According to HSE06, O on N's site with added H near the interface of Si3N4 on the polar faces of Al0.25Ga0.75N (4.1 Å into the Al0.25Ga0.75N from interface 1, the metal face, (0001), of Al0.25Ga0.75N against Si3N4) (remark: one site in one model; the passivant doesn't stay bonded at the defect; its depth differs with its charge) has a total spin magnetisation in charge state +2 of 0.00 μB.
According to HSE06, substitutional OH2 on the S site in a freestanding 2H-MoS2 monolayer (remark: the same atoms are lower as another defect; such sites, shapes and spins missed their lab check) has a total spin magnetization for charge state +2 of 0.0 μB, a total spin magnetization for charge state +1 of 1 μB, a total spin magnetization for charge state 0 of 0.0 μB and a total spin magnetization for charge state -1 of 1 μB.